DFT results

Formula  Case  Theory  Remark  E<sub>B</sub>(Si 2p, with defect) − E<sub>B</sub>(Si 2p, same atom without defect) [eV]  Initial-state term of ΔE<sub>B</sub>(Si 2p) relative to the same atom in the defect-free model [eV]  Contribution of final-state screening to the silicon 2p XPS shift compared with the same atom without the defect [eV]
SiO<sub>2</sub>/4H-SiC(11-20) interface  Si atom (bonded to 3 O at 1.61 to 1.63 Å and 1 Si at 2.49 Å; 1.4 Å from the defect's centre; 4.6 Å into the amorphous SiO2 from the interface) at an O vacancy (charge 0; 3.9 Å into the amorphous SiO2 from the interface) in a stack  PBEsol ΔSCF on HSE06 geometries  atoms' shifts narrowly missed their lab check; one small model of the interface; the frozen core made Si's shifts 12% too large in test molecules  -0.50  0.04  -0.54